## NaLiBa$_2$Nb$_4$O$_{12}$ (I4/mmm), at 9 GPa
CHGNet 0.3.0 (machine-learned potential) results
average volume per atom: 12.6 Å3/atom

## GaAsO$_4$ (gallium arsenate) (P2$_1$/c)
PBEsol results
direction-averaged hole mass m$_h$ (harmonic mean): 1.379 m0
G$_{VRH}$: 116.3 GPa
Young's modulus (Voigt–Reuss–Hill average): 293.5 GPa
Poisson's ratio (Hill): 0.262
longitudinal sound speed in the polycrystalline material: 7.760 km s⁻¹

## BaNi3 (R-3m)
MACE-MPA-0 (machine-learned potential) results
remark: without LO-TO splitting
top zone-centre optical mode: 229 cm^-1

## Ca3Ag2Zn2P4 (P-3m1)
PET-OMat-S (machine-learned potential) results
average volume per atom: 20.6 Å3/atom